Simulation summary

ordered Hf0.5Zr0.5O2 (space group Pc, No. 7), Sr substituting for Hf next to Y substituting for Hf (Sr_Hf–Y_Hf), polar orthorhombic phase, Hf and Zr in alternate (001) planes, charge 0, spin 1/2, about C1 symmetry, nucleus: Sr with 8 O at 2.34 to 2.86 Å, part of the defect, 2.45 Å from the atom with the most spin by HSE06 (remark: a lower, rearranged state exists) → C_Q(⁸⁷Sr) -85.3 MHz, EFG asymmetry (V_xx − V_yy)/V_zz 0.77, net unpaired spin inside the atomic Voronoi polyhedron 0.000 electrons, PAW-sphere s spin population of the atom -0.001 electrons, local p-channel spin population (PAW-sphere projection) 0.001 electrons, integrated d spin density inside the atomic PAW sphere -0.001 electrons
hexagonal La2O3 (space group P-3m1, No. 164), Sr substituting for La next to a H interstitial (Sr_La–H_i), charge -1, spin 1/2, about Cs symmetry, nucleus: Sr with 7 O at 2.44 to 2.87 Å and 1 H at 2.71 Å, part of the defect, 2.71 Å from the atom with the most spin by HSE06 (remark: this charge is never the stable one) → C_Q(⁸⁷Sr) 51.1 MHz, EFG asymmetry (V_xx − V_yy)/V_zz 0.06, net unpaired spin inside the atomic Voronoi polyhedron -0.002 electrons, PAW-sphere s spin population of the atom -0.002 electrons, integrated d spin density inside the atomic PAW sphere -0.002 electrons, atomic f spin population ρ_f (PAW sphere) 0.001 electrons